hafnium oxide (Pca2_1), titanium hopping between interstitial positions, path: the lowest for long-range travel along one line, charge +4 by GGA-PBEsol (remark: not checked against measurements) => activation barrier for hopping 2.48 eV, migration volume (positive if pressure raises the barrier) -2.4 Å³, ∂Em/∂ε_biax in the (001) plane, tensile strain positive 63 meV/%, slope of the hopping barrier versus tensile strain for uniaxial loading along [100] 32 meV/%